Computed values

PET-OMAD-S (machine-learned potential) run on B19 RhMo (Pmma, no. 51) finished: E_form = -0.22 eV per atom
r2SCAN meta-GGA run on Rh3Ir (Pm-3m) (remark: without LO-TO splitting) finished: highest-frequency Γ mode without LO–TO splitting = 227 1/cm
PET-OMat-S (machine-learned potential) run on ullmannite-type BiIrS finished: cell volume per atom = 20.0 Å^3/atom
GGA-PBEsol run on CoCuIn3 (P3m1) finished: E_form = -0.02 eV per atom
r2SCAN meta-GGA run on Al₅CuPt₂ (Pm, no. 6) finished: λ = 0.510, electron mean free path at room temperature = 7.660 nm
r2SCANh run on Sn₂CdPb₂S₅ (R3̄m, no. 166), -1.5% biaxial strain in the (0001) plane finished: computed band-gap energy = 0.49 eV
HSE06 hybrid DFT run on Sn₂In (Fmmm, no. 69) finished: cell volume per atom = 27.0 Å^3/atom
HSE06 hybrid DFT run on CdCa₂S₃ (Immm, no. 71) finished: computed band-gap energy = 1.61 eV
PET-OMat-S+D3(BJ) (machine-learned potential) run on NaBO₂ (Cmc2₁, no. 36), +3% uniaxial strain along [010], other dimensions held (remark: doubtful: it relaxed to a cell whose proportions differ from the given one's by over 8%) finished: strain energy per atom = 4.524 meV/atom, axial stress under uniaxial loading (tensile positive) = 3.717 GPa
r2SCAN meta-GGA run on ordered Sn₀.₅Ge₂.₅C (Cmm2, no. 35), at 6 GPa finished: computed band-gap energy = 0.00 eV
r2SCAN meta-GGA run on HfZnSb (P4/nmm, no. 129) finished: unit cell dimension a = 4.306 Å, c lattice constant = 6.812 Å, ρ = 9.614 g cm⁻³, mean nearest-neighbour (NN) spacing = 2.787 Å, average distance from Sb to its 9 nearest neighbors = 2.991 Å
HSE03 run on Cu₃Ir₂Pt (P6̄m2, no. 187), +0.75% biaxial strain in the (0001) plane finished: cell volume per atom = 13.6 Å^3/atom
r2SCAN+rVV10 run on Zr₃Se₃S₂Te (P1, no. 1) finished: lowest ω_opt(Γ) (< 0 if imaginary) = 65.02 1/cm
MACE-MPA-0 (machine-learned potential) run on ordered Zr₄Al₀.₅In₀.₅ (P4/m, no. 83) finished: aggregate shear-wave velocity VS = 2.326 km s⁻¹, Debye temperature derived from elastic moduli = 277.6 K
GGA-PBEsol run on Zn₂Cd₂STe₃ (P3m1, no. 156) finished: E_form = -0.38 eV per atom
r2SCAN meta-GGA run on Al₄Nb₂Sc (I4/mmm, no. 139) finished: cell volume per atom = 17.8 Å^3/atom
PET-OMat-S (machine-learned potential) run on Ga₃InN₃Sb (Pm, no. 6) (remark: without LO-TO splitting) finished: highest-frequency Γ mode without LO–TO splitting = 676 1/cm
HSE12s run on InZnNb₄Hf₄ (Cmmm, no. 65) finished: cell volume per atom = 19.8 Å^3/atom
HSE06+D3(BJ) run on Pt₃TeS₅ (Cm, no. 8), -1.5% uniaxial strain along [010] finished: strain energy per atom = 2.153 meV/atom, axial stress under uniaxial loading (tensile positive) = -2.529 GPa
GW (G0W0 from r2SCAN) run on ZnHg₃CdS₅ (R3m, no. 160) finished: computed band-gap energy = 0.73 eV
r2SCAN+D3(BJ)-ATM run on TiZrSn₂S₄Se₄ (C2/m, no. 12) finished: DOS near EF (about ±0.4 eV) = 0.181 states/eV per atom
r2SCAN meta-GGA run on TiZr₂Al (P4/mmm, no. 123), on the lattice of MgZr2Ti finished: ρλ figure of merit for basal-plane transport = 12.00 10⁻¹⁶ Ω m², ρ × λ parallel to the c axis = 17.67 10⁻¹⁶ Ω m²
PET-OMat-S (machine-learned potential) run on Pb₇SnNi₂ (C2, no. 5) (remark: doubtful: the cell and its end members may not have kept one structure) finished: NiSn₄–NiPb₄ mixing energy (I4/mmm endmembers as reference) = -1.183 meV/atom
MACE-MPA-0 (machine-learned potential) run on NiZn2Si (I4/mmm) finished: C44 = 22.76 GPa, Poisson's ratio (Hill) = 0.384, isotropic aggregate VP = 4.952 km s⁻¹, aggregate shear-wave velocity VS = 2.146 km s⁻¹, Debye temperature derived from elastic moduli = 307.0 K
GW (G0W0 from r2SCAN) run on Al₃NAs₂ (I4̄m2, no. 119), +4.5% biaxial strain in the (001) plane, other dimensions held finished: computed band-gap energy = 1.34 eV
r2SCAN meta-GGA run on BaAl2Te4 (I422) finished: ρ = 4.615 g cm⁻³, mean nearest-neighbour (NN) spacing = 2.779 Å, unit cell dimension a = 8.665 Å, c lattice constant = 6.726 Å, Ba-site bond length averaged over the 8 nearest neighbours = 3.644 Å
PET-OMat-S (machine-learned potential) run on InIrZrMg (F4̄3m, no. 216), -1.5% uniaxial strain along [110] finished: cell volume per atom = 18.1 Å^3/atom
vdW-DF3-opt2 run on ordered TiSi₀.₅Ge₁.₅ (C2, no. 5) finished: DOS near EF (about ±0.2 eV) = 0.370 states/eV per atom
MACE-MPA-0 (machine-learned potential) run on BiAuRb₂ (Cmcm, no. 63) finished: E_form = -0.43 eV per atom
HSE06 hybrid DFT run on RuPt (Pmma), on the lattice of FePt finished: DOS near EF (about ±0.4 eV) = 1.118 states/eV per atom
r2SCAN meta-GGA run on Al₆BP₇ (R3m, no. 160) finished: computed minimum direct energy gap = 1.312 eV
GGA-PBEsol run on FeBaO₃ (Pm3̄m, no. 221), -1.5% biaxial strain in the (001) plane finished: lowest ω_opt(Γ) (< 0 if imaginary) = 154.8 1/cm